Calculated properties

r2SCAN predicts that ordered NiGe$_{0.125}$Si$_{0.875}$ (P$\bar{1}$, No. 2) has a √⟨u_a²⟩ of Ni at 298 K of 0.064 angstrom, a root-mean-square displacement of nickel atoms along b at 298 K of 0.064 angstrom, a 298 K rms displacement ⟨u_c²⟩^(1/2) of nickel atoms of 0.070 angstrom, a √⟨u_a²⟩ of Ge at 298 K of 0.071 angstrom, a root-mean-square displacement of germanium atoms along b at 298 K of 0.065 angstrom and a 298 K rms displacement ⟨u_c²⟩^(1/2) of germanium atoms of 0.067 angstrom.
r2SCAN predicts that double perovskite Ba2YBiO6 (Fm-3m) (remark: has imaginary modes; without LO-TO splitting) has a highest-frequency Γ mode without LO–TO splitting of 719 1/cm.
r2SCAN gives BaO$_7$Ti$_2$Zn$_2$ (Imm2, No. 44) a static dielectric constant of 22.
r2SCAN predicts that Y3NbO7 (C2221) has a 44 component of the elastic stiffness tensor in Voigt notation of 101 GPa, a 55 component of the elastic stiffness tensor in Voigt notation of 95.3 GPa and a 66 component of the elastic stiffness tensor in Voigt notation of 67.8 GPa.